the reaction NH2N* → NHN* + H* on Ru(10-15) | RPBE//rev-vdW-DF2 (remark: not checked against measurements) | reaction energy (each species adsorbed separately) -0.81 eV